DFT results

La4TeS3O4 [Cm]; PBE; average distance from S to the nearest atom 2.240 angstrom; average distance from Te to the nearest atom 2.439 angstrom
wurtzite-kesterite Ag2S4SiZn; r2SCAN; average distance from S to the nearest atom 2.135 angstrom
Ge2S5Sn2Te [P2_1]; rVV10; average distance from S to the nearest atom 2.266 angstrom; average distance from Te to the nearest atom 2.588 angstrom
Pb2LaNbS5O [Pmm2]; PBEsol; average distance from S to the nearest atom 2.483 angstrom
Tl3AsSe2S [Cm]; PBE; average distance from S to the nearest atom 2.267 angstrom; average distance from Se to the nearest atom 2.437 angstrom
CLi2S3 [C2/c]; PBEsol; average distance from S to the nearest atom 1.712 angstrom
Li3PS3Se [Cm]; LDA; average distance from S to the nearest atom 2.046 angstrom; average distance from Se to the nearest atom 2.200 angstrom